Relaxed structures from a DFT study of As on In's site at the In core of the 30° Shockley partial in InP (F-43m)

They can include metastable forms and reference structures, such as a clean host or a free molecule. Learned potentials proposed many of the starting structures, and made any amorphous part.

The defect in the dipole's cell (AsIn287P288, charge -2), relaxed in r2SCAN:
576
Lattice="22.3452 -20.4671 0.9988 21.172 20.4671 -0.9253 0 0 16.707" pbc="T T T"
P 13.003 9.804 -0.405
P 27.509 9.777 -0.25
In 15.433 10.64 -0.276
In 29.907 10.635 -0.337
P 15.467 13.2 -0.257
P 17.89 6.388 -0.223
P 25.133 6.375 -0.184
In 20.307 7.228 -0.185
In 27.536 7.222 -0.241
P 20.282 9.783 -0.207
In 22.694 10.631 -0.2
P 22.7 13.187 -0.168
In 17.892 14.042 -0.179
In 25.104 14.039 -0.2
P 22.8 2.965 -0.097
In 17.962 3.835 -0.147
In 25.202 3.821 -0.119
P 17.974 16.597 -0.092
P 25.136 16.593 -0.121
In 20.394 17.471 -0.068
In 15.853 0.439 0.039
In 22.928 0.411 0.035
P 13.518 -0.486 0.14
In 20.696 -2.991 0.174
In 28.003 -2.975 0.244
In 13.548 -3.04 0.293
P 30.545 -7.191 0.395
P 33.028 -3.659 0.393
In 11.179 -6.575 0.483
In 32.959 -6.249 0.494
P 11.227 -4.06 0.493
P 8.739 -7.292 0.62
In 6.353 -3.004 0.737
In 35.527 -2.824 0.795
P 6.402 -0.441 0.872
In 4.07 0.474 0.986
P 42.997 -0.44 1.087
P 35.734 -0.324 1.06
In 40.6 0.413 1.145
P 4.409 3.01 1.234
In 6.863 3.839 1.3
P 6.924 6.399 1.416
In 35.885 3.716 1.506
P 9.977 -0.643 1.643
P 35.928 6.308 1.551
In 9.362 7.22 1.615
P 11.89 2.923 1.718
In 31.136 7.274 1.711
P 31.129 9.819 1.733
In 11.795 10.695 1.663
P 33.407 2.965 1.842
In 14.298 3.828 1.848
P 14.24 6.387 1.764
P 28.747 6.394 1.845
P 16.652 9.79 1.823
In 26.307 10.629 1.844
In 28.792 3.839 1.921
P 21.519 6.376 1.911
In 16.664 7.231 1.855
In 23.927 7.225 1.905
P 23.901 9.78 1.886
In 19.072 10.633 1.881
P 19.095 13.19 1.912
P 26.306 13.184 1.873
In 21.508 14.046 1.931
P 19.178 2.972 1.962
P 26.402 2.971 1.978
In 21.586 3.821 1.981
P 21.575 16.603 2.017
In 23.985 17.471 1.994
P 24.158 -0.447 2.121
In 12.245 0.412 2.144
In 19.34 0.422 2.141
In 26.552 0.418 2.09
In 21.943 -16.62 2.234
P 16.943 -0.434 2.188
P 31.202 -0.279 2.17
P 19.54 -17.49 2.277
P 22.011 -14.06 2.326
In 24.427 -13.202 2.334
In 21.986 -6.405 2.339
P 21.922 -3.848 2.266
In 17.099 -2.988 2.3
In 24.334 -2.998 2.277
In 17.158 -13.257 2.386
P 17.182 -10.691 2.42
P 24.454 -10.641 2.368
In 19.591 -9.821 2.37
In 26.876 -9.785 2.414
P 19.574 -7.261 2.355
P 26.877 -7.219 2.387
In 14.753 -6.417 2.444
P 14.709 -3.861 2.405
P 29.271 -3.768 2.369
In 31.699 -2.847 2.412
As 33.338 0.649 2.39
In 29.301 -6.343 2.46
In 9.967 -3.107 2.48
P 31.728 -10.667 2.56
In 12.375 -9.836 2.562
P 12.358 -7.286 2.606
P 34.163 -7.194 2.597
In 7.535 -6.44 2.716
In 36.598 -6.377 2.816
P 7.564 -3.89 2.774
In 7.833 0.43 2.806
P 36.661 -3.821 2.896
In 39.106 -3.004 2.996
P 2.991 -0.437 3.096
P 39.374 -0.457 3.205
In 36.96 0.342 3.185
In 0.604 0.437 3.15
P 8.136 2.934 3.371
P 37.11 2.919 3.569
In 34.772 7.235 3.646
In 10.593 3.73 3.747
P 10.584 6.318 3.725
P 32.328 6.526 3.814
In 12.998 7.224 3.834
P 13.004 9.801 3.77
In 29.924 10.649 3.835
In 32.301 4.007 3.891
In 27.542 7.244 3.935
P 27.519 9.797 3.925
In 15.43 10.648 3.899
P 15.457 13.211 3.916
P 15.523 2.97 3.975
P 29.96 3.007 4.03
In 17.947 3.817 4.034
P 17.884 6.374 3.955
P 25.141 6.38 3.992
In 20.302 7.222 3.994
P 20.286 9.779 3.97
In 22.698 10.634 3.978
P 22.719 13.193 4.008
In 17.883 14.047 3.999
In 25.127 14.052 3.977
P 22.801 2.967 4.078
In 25.198 3.824 4.061
P 17.953 16.603 4.09
P 25.199 16.613 4.053
In 20.372 17.466 4.111
P 20.573 -0.444 4.216
In 15.655 0.423 4.238
In 22.963 0.416 4.203
P 23.136 -17.471 4.322
In 25.555 -16.608 4.33
In 20.714 -2.996 4.35
P 27.623 -0.459 4.254
In 29.962 0.447 4.256
In 18.318 -16.641 4.37
P 25.631 -14.049 4.427
In 20.79 -13.216 4.416
P 23.204 -7.247 4.434
In 18.374 -6.406 4.446
P 18.314 -3.851 4.38
P 25.557 -3.849 4.385
In 27.975 -2.993 4.433
P 13.22 -0.442 4.367
P 18.382 -14.079 4.461
In 28.056 -13.2 4.495
P 20.808 -10.656 4.455
P 28.092 -10.636 4.514
In 15.998 -9.819 4.516
In 23.223 -9.804 4.451
P 15.974 -7.266 4.514
In 25.624 -6.404 4.463
In 13.48 -2.992 4.472
P 13.6 -10.686 4.613
In 30.519 -9.779 4.627
P 30.531 -7.202 4.569
P 32.982 -3.706 4.554
In 11.117 -6.369 4.667
In 32.951 -6.296 4.656
P 11.064 -3.779 4.687
P 8.735 -7.265 4.795
In 6.442 -3 4.905
In 35.447 -2.948 4.986
P 6.75 -0.441 4.998
In 4.31 0.431 5.128
In 33.472 0.715 5.134
P 35.741 -0.418 5.333
P 42.887 -0.441 5.272
In 40.493 0.426 5.332
P 4.45 2.987 5.401
In 6.888 3.823 5.455
P 6.935 6.387 5.579
In 35.964 3.892 5.654
P 35.973 6.438 5.732
In 9.366 7.218 5.782
In 11.794 10.689 5.838
P 11.843 2.885 5.923
P 33.56 3.132 5.894
P 14.228 6.365 5.946
In 31.127 7.304 5.927
P 31.125 9.843 5.922
In 14.27 3.797 6.038
P 28.737 6.419 6.03
In 16.654 7.22 6.029
P 16.649 9.782 5.993
In 26.308 10.623 6.024
P 19.184 2.972 6.136
In 28.758 3.869 6.094
P 21.522 6.373 6.087
In 23.93 7.222 6.081
P 23.901 9.777 6.063
In 19.07 10.628 6.053
P 19.099 13.187 6.079
P 26.302 13.176 6.057
In 21.513 14.046 6.099
In 23.994 17.48 6.149
P 31.418 -0.374 6.22
P 26.38 2.976 6.168
In 21.592 3.819 6.16
P 21.585 16.604 6.177
P 24.103 -0.452 6.333
P 16.963 -0.442 6.285
In 19.355 0.421 6.278
In 26.476 0.423 6.338
In 21.921 -16.617 6.413
P 19.512 -17.483 6.454
P 21.996 -14.058 6.5
In 24.412 -13.199 6.511
P 24.443 -10.641 6.543
P 19.579 -7.244 6.54
In 21.99 -6.4 6.521
P 14.709 -3.867 6.533
P 21.918 -3.845 6.453
P 29.248 -3.807 6.543
In 17.099 -2.994 6.456
In 24.33 -3 6.461
In 17.205 -13.198 6.563
P 17.201 -10.645 6.604
In 19.609 -9.8 6.55
In 26.867 -9.794 6.595
P 26.862 -7.232 6.563
In 14.759 -6.422 6.6
In 29.287 -6.372 6.642
In 31.672 -2.909 6.586
In 12.102 0.397 6.562
P 31.727 -10.671 6.732
In 12.378 -9.841 6.696
P 12.362 -7.291 6.694
P 34.158 -7.2 6.774
In 7.532 -6.456 6.906
In 9.935 -3.103 6.914
In 36.593 -6.381 6.997
P 7.537 -3.91 6.995
P 36.642 -3.819 7.093
In 39.088 -2.989 7.177
P 3.015 -0.425 7.176
In 7.698 0.45 7.226
In 0.619 0.437 7.252
P 39.264 -0.431 7.401
In 36.856 0.457 7.49
P 8.095 2.971 7.572
P 9.941 -0.635 7.746
P 37.091 3.003 7.743
In 34.76 7.272 7.837
In 10.566 3.75 7.938
P 10.574 6.332 7.904
P 13.003 9.802 7.947
In 32.347 3.901 7.999
P 32.348 6.453 7.979
In 12.994 7.227 8.01
In 29.908 10.642 8.026
P 15.553 2.974 8.149
P 17.892 6.387 8.129
In 27.534 7.235 8.13
P 20.285 9.781 8.145
P 27.509 9.786 8.111
In 15.432 10.641 8.071
P 15.466 13.204 8.084
P 29.978 3.013 8.162
In 17.963 3.834 8.207
P 25.132 6.38 8.178
In 20.309 7.226 8.169
In 22.697 10.629 8.154
P 22.705 13.184 8.184
In 17.893 14.047 8.165
In 25.109 14.037 8.153
P 17.973 16.605 8.245
P 25.142 16.591 8.23
In 30.153 0.468 8.271
P 22.795 2.967 8.267
In 25.194 3.827 8.256
In 20.396 17.473 8.277
P 20.517 -0.438 8.41
P 27.765 -0.43 8.379
In 15.858 0.44 8.394
In 22.914 0.414 8.411
P 23.141 -17.474 8.482
In 25.563 -16.611 8.486
In 20.697 -2.99 8.53
P 13.523 -0.485 8.495
In 18.326 -16.625 8.558
P 18.389 -14.064 8.641
P 25.631 -14.053 8.591
In 20.797 -13.209 8.599
P 20.817 -10.65 8.634
In 23.23 -9.8 8.632
P 23.213 -7.242 8.613
In 18.361 -6.396 8.626
In 25.631 -6.395 8.641
P 18.292 -3.839 8.561
P 25.57 -3.837 8.562
In 13.551 -3.039 8.647
In 27.988 -2.977 8.606
In 28.061 -13.217 8.662
P 28.091 -10.65 8.688
In 15.985 -9.803 8.698
P 15.955 -7.247 8.696
P 30.527 -7.218 8.748
P 32.971 -3.729 8.731
P 13.575 -10.639 8.797
In 30.518 -9.793 8.804
In 11.183 -6.576 8.836
In 32.948 -6.311 8.839
P 11.23 -4.06 8.847
P 8.742 -7.286 8.978
In 6.359 -3.007 9.089
In 35.42 -2.917 9.178
P 6.412 -0.444 9.219
In 4.084 0.474 9.326
P 42.956 -0.433 9.418
In 40.552 0.424 9.457
P 35.607 -0.379 9.564
P 4.413 3.009 9.584
In 6.866 3.838 9.653
P 6.923 6.397 9.769
In 35.925 3.88 9.861
P 35.968 6.431 9.906
P 9.98 -0.645 9.994
In 9.362 7.216 9.969
In 11.795 10.685 10.019
P 11.89 2.923 10.072
P 33.52 3.118 10.075
P 14.239 6.389 10.119
In 31.145 7.279 10.08
P 31.133 9.824 10.095
In 14.298 3.829 10.203
P 28.757 6.39 10.203
In 16.663 7.231 10.205
P 16.651 9.789 10.17
P 23.901 9.784 10.244
In 19.072 10.632 10.229
In 26.308 10.635 10.205
P 26.307 13.188 10.232
P 19.176 2.974 10.32
P 26.42 2.973 10.338
In 21.584 3.824 10.343
In 28.817 3.832 10.282
P 21.518 6.379 10.268
In 23.927 7.229 10.265
P 19.097 13.189 10.254
In 21.51 14.046 10.278
In 23.989 17.471 10.341
P 31.26 -0.444 10.374
P 21.58 16.603 10.358
P 16.942 -0.432 10.547
P 24.171 -0.44 10.486
In 12.247 0.412 10.497
In 19.338 0.425 10.505
In 26.57 0.419 10.466
P 19.53 -17.485 10.624
In 21.937 -16.619 10.582
P 21.926 -3.839 10.622
In 24.339 -2.992 10.635
P 22.005 -14.061 10.677
In 17.2 -13.198 10.741
In 24.421 -13.209 10.687
P 24.444 -10.649 10.721
In 19.609 -9.797 10.724
P 19.583 -7.242 10.71
P 26.856 -7.243 10.741
In 21.994 -6.394 10.694
P 29.231 -3.831 10.721
In 17.101 -2.985 10.655
In 33.52 0.645 10.707
P 17.201 -10.644 10.774
In 26.866 -9.803 10.769
In 14.755 -6.413 10.799
In 29.279 -6.39 10.819
P 14.71 -3.858 10.761
In 9.97 -3.108 10.834
In 31.654 -2.948 10.766
P 31.727 -10.673 10.914
In 12.378 -9.83 10.921
P 12.36 -7.281 10.962
P 34.163 -7.205 10.955
In 7.539 -6.441 11.077
P 7.566 -3.89 11.132
In 36.603 -6.395 11.165
P 36.67 -3.837 11.238
In 7.835 0.43 11.158
In 39.118 -3.009 11.342
P 3.004 -0.437 11.429
P 39.39 -0.459 11.538
In 0.622 0.441 11.461
In 36.998 0.372 11.625
P 8.136 2.933 11.725
P 37.104 2.953 11.904
In 34.78 7.253 12.021
In 10.592 3.731 12.102
P 10.582 6.319 12.08
P 13.002 9.802 12.131
In 32.386 3.973 12.202
P 32.349 6.501 12.17
In 12.997 7.225 12.191
In 15.431 10.639 12.25
In 29.931 10.64 12.202
P 15.52 2.971 12.33
P 17.881 6.378 12.309
P 25.147 6.381 12.348
In 20.298 7.226 12.348
In 27.55 7.242 12.29
P 20.282 9.784 12.322
P 27.522 9.795 12.282
In 22.694 10.639 12.332
P 15.462 13.2 12.264
In 17.888 14.036 12.344
In 25.123 14.057 12.332
P 22.809 2.97 12.434
P 30.035 2.971 12.352
In 17.943 3.82 12.39
In 25.208 3.825 12.416
P 22.714 13.197 12.361
P 17.969 16.59 12.426
P 25.195 16.617 12.408
In 30.137 0.393 12.516
In 20.384 17.464 12.455
P 20.584 -0.439 12.576
P 27.744 -0.445 12.585
In 15.651 0.424 12.594
In 22.977 0.419 12.568
P 23.138 -17.469 12.665
In 18.321 -16.63 12.725
In 25.557 -16.607 12.679
P 18.318 -3.846 12.736
P 25.567 -3.842 12.74
In 20.718 -2.991 12.707
P 13.217 -0.443 12.722
P 18.39 -14.068 12.814
P 25.631 -14.049 12.779
In 20.798 -13.21 12.773
In 28.057 -13.202 12.849
P 20.813 -10.65 12.81
In 23.228 -9.799 12.807
P 23.209 -7.241 12.789
In 18.378 -6.4 12.803
In 25.629 -6.398 12.819
In 13.479 -2.992 12.828
In 27.989 -2.991 12.789
P 28.093 -10.638 12.868
In 16.003 -9.809 12.877
P 15.977 -7.258 12.871
P 30.537 -7.208 12.925
P 33 -3.709 12.908
P 13.604 -10.67 12.976
In 30.521 -9.782 12.983
In 11.118 -6.371 13.026
In 32.959 -6.294 13.017
P 11.063 -3.781 13.043
P 8.737 -7.273 13.156
In 6.439 -2.997 13.26
In 35.486 -2.964 13.343
P 6.747 -0.439 13.35
In 4.304 0.433 13.477
In 33.646 0.631 13.514
P 42.957 -0.447 13.591
In 40.587 0.437 13.627
P 35.914 -0.475 13.77
P 4.447 2.989 13.752
In 6.887 3.824 13.809
P 6.935 6.389 13.934
In 35.978 3.866 14.035
P 35.982 6.418 14.092
In 9.367 7.221 14.138
In 11.793 10.701 14.198
P 11.84 2.885 14.278
P 33.583 3.08 14.255
P 14.226 6.366 14.301
In 31.151 7.256 14.291
P 16.647 9.783 14.349
P 31.133 9.805 14.283
In 14.267 3.798 14.393
In 28.8 3.839 14.404
P 21.52 6.377 14.439
P 28.751 6.394 14.374
In 16.651 7.222 14.384
In 23.928 7.224 14.431
P 23.898 9.779 14.416
In 19.068 10.63 14.408
In 26.305 10.624 14.376
P 19.096 13.188 14.435
P 26.298 13.177 14.411
P 19.183 2.973 14.489
P 26.411 2.97 14.508
In 21.591 3.822 14.51
In 21.508 14.049 14.454
P 21.58 16.606 14.533
In 23.989 17.483 14.504
P 16.962 -0.442 14.639
P 31.502 -0.365 14.589
In 19.353 0.423 14.631
P 24.162 -0.443 14.679
In 26.557 0.417 14.663
P 19.524 -17.475 14.8
In 21.93 -16.612 14.761
P 21.927 -3.84 14.808
In 17.098 -2.995 14.811
In 24.339 -2.994 14.815
P 22.003 -14.054 14.856
In 17.208 -13.202 14.92
In 24.418 -13.194 14.866
P 24.449 -10.636 14.898
In 19.611 -9.799 14.906
In 26.872 -9.788 14.949
P 19.583 -7.243 14.895
P 26.871 -7.226 14.917
In 21.994 -6.396 14.876
P 14.708 -3.87 14.889
P 29.274 -3.799 14.894
In 12.095 0.396 14.916
P 17.204 -10.648 14.96
In 14.757 -6.425 14.958
In 29.297 -6.362 14.994
In 31.707 -2.896 14.954
P 31.729 -10.667 15.091
In 12.377 -9.847 15.061
P 12.361 -7.297 15.053
P 34.159 -7.187 15.142
In 7.529 -6.454 15.26
P 7.532 -3.908 15.35
In 9.93 -3.101 15.268
In 36.606 -6.399 15.353
P 36.68 -3.852 15.44
In 39.122 -3.012 15.523
P 3.021 -0.423 15.533
In 0.626 0.44 15.61
In 7.688 0.451 15.583
P 39.511 -0.48 15.716
In 37.142 0.36 15.855
P 8.091 2.971 15.926
P 9.933 -0.633 16.101
P 37.129 2.941 16.089
In 34.763 7.238 16.199
In 10.563 3.751 16.293
P 10.573 6.333 16.259
In 32.364 3.812 16.363
P 32.363 6.381 16.356
In 12.993 7.228 16.365
P 15.553 2.973 16.502
P 29.968 3.014 16.515
In 30.207 0.482 16.619
P 27.815 -0.426 16.742
P 23.142 -17.47 16.835
In 25.564 -16.608 16.84
P 20.527 -0.439 16.754
In 18.332 -16.628 16.917
P 25.636 -14.049 16.945
P 18.291 -3.844 16.914
P 25.582 -3.831 16.915
P 18.394 -14.07 16.997
In 20.8 -13.209 16.956
In 28.065 -13.208 17.017
P 20.819 -10.651 16.989
P 28.099 -10.638 17.043
In 23.233 -9.797 16.987
P 23.219 -7.239 16.967
In 18.358 -6.402 16.98
In 25.638 -6.389 16.995
In 15.981 -9.819 17.055
P 15.953 -7.26 17.051
P 13.573 -10.669 17.156
In 30.525 -9.771 17.16
